Calculated properties

1. Ga3P2As (P3m1, no. 156), (11-20)-oriented surface, film thickness 5.8 Å: GGA-PBE E_vac − E_CBM 4.93 eV
2. WMoSe2Te2 (P-6m2), S substituting for Te, 1 in 8: GGA-PBEsol calculated largest energy gap near the Fermi level 0.730 eV, calculated energy gap between occupied and unoccupied states 0.730 eV
3. MgCO3 (Pnma), (110) surface, 7.0 Å film: SevenNet-0 (machine-learned potential) E_surf 0.64 J/m²
4. Sn3S4Se2 (Cm, no. 8): PET-OMat-S+D3(BJ) (machine-learned potential) (remark: without LO-TO splitting) highest-frequency Γ mode without LO–TO splitting 317 1/cm
5. defect chalcopyrite zinc aluminum selenide, neutral aluminum-site vacancy (V_Al) (site 1 of 2), relative to the pure elements, supercell of 35 atoms: GGA-PBE formation enthalpy 3.82 eV
6. Ga2Al3P2As3 (Cm, no. 8): GGA-PBE formation energy from the elements -0.47 eV atom⁻¹
7. NbWS4 (Cm, no. 8): PBE+D3(BJ) mean atomic volume 17.8 A^3/atom
8. NbW3Se8 (Pmm2, no. 25), neutral selenium-site vacancy (V_Se) (site 1 of 4), 24 atoms/cell: GFN1-xTB (tight binding) density of electronic states g(E) within roughly 0.4 eV on either side of the Fermi level 0.457 states/eV per atom
9. Mo2As2O (R-3m), (0001) surface, 12.6 Å film: GGA-PBEsol mean NN distance 2.098 Å, distance between the top and bottom atomic planes of the slab 11.09 Å, shortest interatomic distance d_min 1.747 Å
10. cubic zirconium oxysulfide, (001)-oriented surface, film thickness 11.5 Å: GGA-PBE mean NN distance 2.192 Å, distance between the top and bottom atomic planes of the slab 9.880 Å, shortest interatomic distance d_min 1.907 Å
11. NaAg2 (Fd-3m, no. 227), neutral interstitial hydrogen atom (H_i), 24-atom cell, Ag-rich growth conditions: GGA-PBE formation enthalpy 0.53 eV
12. LiAgF4 (P21/c, no. 14), (001)-oriented surface, film thickness 8.1 Å: HSE06@PBE calculated direct band gap 3.261 eV